Computed values

Task: estimate the DFT (r2SCAN) result for Li2ZnSnTe4 (space group I-4).
Answer: E_form -0.7 eV atom⁻¹

Task: estimate the DFT (r2SCAN) result for NaYP2O7 (space group P21).
Answer: E_form -2.9 eV atom⁻¹

Q: What does DFT (r2SCAN) give for Ti6NbMo (space group R-3m)?
A: The E_form is 0.0 eV atom⁻¹.

Q: What does r²SCAN+rVV10 give for ordered Sr0.4Ca0.6GaSi (space group P-6m2)?
A: The E_form is -0.6 eV atom⁻¹.

Task: estimate the r²SCAN+rVV10 result for Ag2InRhF8 (space group P2).
Answer: E_form -1.9 eV atom⁻¹

Task: estimate the DFT (r2SCAN) result for LiTi2N3 (space group Immm).
Answer: E_form -1.6 eV atom⁻¹

Q: What does DFT (r2SCAN) give for BaYIO6 (space group P312)?
A: The E_form is -2.1 eV atom⁻¹.

Task: estimate the DFT (PBEsol) result for LiLaPd2 (space group Fm-3m).
Answer: E_form -0.5 eV atom⁻¹